First-principles data

## orthorhombic Ba2Y3Si2O8F5 in #32
r2SCAN, static, by perturbation theory results
maximum static SHG coefficient for parallel polarizations: 0.88 pm/V
static Kurtz–Perry effective NLO coefficient dKP: 0.47 pm/V

## Cs2Ag2TiS4 in P42/mcm
the static χ⁽²⁾, static, by perturbation theory results
maximum static SHG coefficient for parallel polarizations: 0.00 pm/V
static Kurtz–Perry effective NLO coefficient dKP: 0.00 pm/V

## trigonal Mg3O2(OH)2 in #164
the static χ⁽²⁾, static, by perturbation theory results
maximum static SHG coefficient for parallel polarizations: 0.00 pm/V
static Kurtz–Perry effective NLO coefficient dKP: 0.00 pm/V

## rhombohedral CaMgTi2O6 in #148
the static χ⁽²⁾, static, by perturbation theory results
maximum static SHG coefficient for parallel polarizations: 0.00 pm/V
static Kurtz–Perry effective NLO coefficient dKP: 0.00 pm/V